DFT results

Q: What does DFT-PBE give for BaSnO₃ (P6₃/mmc, #194) (remark: doubtful)?
A: The formation enthalpy is -1.94 eV atom⁻¹.

Q: What does GFN1-xTB (tight binding) give for Ge₅Si₂C (P3m1, #156) ((0001) plane strained biaxially by -1%)?
A: The density of states N(E) averaged over approximately EF ± 0.2 eV is 0.154 states/eV per atom, the strain energy is 2.169 meV atom⁻¹ and the ⟨σ∥⟩ (tension positive) is -1.703 GPa.

Q: What does PBE+D3 give for MgZnPI (P3m1) (at 4 GPa)?
A: The calculated minimum direct band gap is 1.186 eV.

Task: estimate the DFT-PBE result for LiSbOSe (R3m, #160).
Answer: calculated minimum direct band gap 1.930 eV

Q: What does DFT-PBE give for CuPt-ordered In₀.₅Ga₀.₅Sb ((0001) plane strained biaxially by -2.4%)?
A: The cell volume per atom is 32.1 Å^3/atom.

Q: What does DFT-PBEsol give for KTlAl₂F₈ (Cmmm, #65)?
A: The density ρ is 4.629 g/cc, the mean nearest-neighbour distance is 1.980 angstrom, the length of lattice vector a is 7.178 angstrom, the unit cell dimension b is 7.179 angstrom, the c-axis lattice parameter is 6.257 angstrom and the ⟨dNN⟩ (Tl site, 8-fold coordination) is 2.873 angstrom.

Q: What does DFT-PBEsol give for In2Ga2P3As (Pmm2) (+2% uniaxial strain along [100])?
A: The cell volume per atom is 23.5 Å^3/atom.

Task: estimate the DFT-r2SCAN result for NiAs-type MoN (P63/mmc) (-0.5% biaxial strain in the (0001) plane).
Answer: density of states N(E) averaged over approximately EF ± 0.2 eV 0.438 states/eV per atom and average electron speed at the Fermi level 7.375 10⁵ m/s

Q: What does PET-MAD-S 1.6+D3(BJ) (machine-learned potential) give for AgAuBr₂ (P3m1, #156) (external pressure of 0.5 GPa)?
A: The cell volume per atom is 26.2 Å^3/atom.

Q: What does DFT-r2SCAN give for Hf2TiVO8 (Cm)?
A: The net magnetization is 0.08 μ_B/atom.

Q: What does DFT-PBE give for ordered Cd₀.₅Zn₀.₅Se (R3m, #160)?
A: The length of lattice vector a is 4.203 angstrom, the c-axis lattice parameter is 20.76 angstrom, the density ρ is 5.267 g/cc and the mean nearest-neighbour distance is 2.531 angstrom.

Q: What does SCAN give for CaTaCo₅Ni₅ (Cmm2, #35)?
A: The net magnetization is 0.77 μ_B/atom.